formula  symmetry  system  measured  theory  remark  result
Nb2Ru3Ti  #123  -  -  DFT (LDA)  doubtful: it includes the strain energy of another functional's geometry  enthalpy of formation -0.33 eV atom⁻¹
Ag2Cl6Hf  #162  2D sheet, 3 layers thick  -  r2SCAN+D3(BJ)  -  ionization energy 7.07 eV
LaMgPd4Sc2  #166  Ta on the Sc site, 1 in every 8 substituted  -  optB88-vdW  -  density of states within about 0.4 eV of the Fermi energy 0.665 states/eV per atom
(11-20) AgAlY surface  #187  thickness t = 6.9 Å  -  DFT-HSE06  doubtful: it includes the strain energy of another functional's geometry  surface energy per unit area 1.31 J m⁻²
(100) Al5Co2Ta surface  #139  thickness t = 3.9 Å  -  EAM (force field)  -  surface energy per unit area 1.28 J m⁻²
(100) FeLaSi2 surface  #63  thickness t = 10.3 Å  -  DFT-HSE06  -  electron work function 3.66 eV
AuCu2In  #119  neutral vacancy on the In sublattice, 36-atom supercell, referenced to the pure elements  -  DFT-PBEsol  -  formation energy E_f 1.29 eV
BeCu  Pm-3m  (110) surface, 9.4 Å film  -  DFT (LDA)  -  electron work function 5.37 eV
Hf3RhCoCuAl3  P-6  neutral Hf vacancy, 27-atom cell  -  DFT-HSE06  -  density of states within about 0.4 eV of the Fermi energy 0.384 states/eV per atom
NiSb3Zr5  #193  Zn on the Ni site, 1 in every 4 substituted  -  r2SCAN+rVV10  -  substitutional energy -0.17 eV
O7P2V  #1  N on the O site (site 2 of 4), 1 in every 28 substituted  -  DFT-HSE06  -  computed widest band gap in the vicinity of the Fermi level 3.160 eV; computed HOMO-LUMO gap 3.160 eV; M_tot per cell 3 μB; maximum local spin moment 0.778 μB
V  Im-3m  (111) surface, 12.0 Å film  V (bcc, Im-3m): mean surface energy 2.5 J/m²  PET-OMAD-S (machine-learned potential)  -  surface energy per unit area 2.77 J m⁻²
wolframite-type MgO4W  -  Bi on the Mg site, 1 in every 4 substituted  -  AM05  -  M_tot per cell 0.970 μB; maximum local spin moment 0.278 μB
As3In8P5  #8  Pb on the In site (site 5 of 6), 1 in every 16 substituted  -  DFT-HSE06  -  computed widest band gap in the vicinity of the Fermi level 0.479 eV; computed HOMO-LUMO gap 0.000 eV
Hf2Mg3N6Ta  #12  neutral Mg-on-Hf antisite defect, 36-atom supercell, referenced to the pure elements  -  DFT-PBEsol  -  formation energy E_f 1.49 eV
CrPS3Te  #12  -  -  DFT-r2SCAN  -  CBM effective mass 0.61 m_e